DFT results

compound  symmetry  theory  remark  energy of mixing from Ag3In and Ag3Au in the Pmmn structure [meV/atom]
orthorhombic AuIn3Ag12  Fmm2  DFT-HSE06  doubtful: it includes the strain energy of another functional's geometry  -1.494